DFT results

DFT (PBEsol) run on ordered Ge0.5Si0.5O2 (Cmmm), (010) slab, 6.1 Å slab finished: specific surface energy = 0.9 J/m²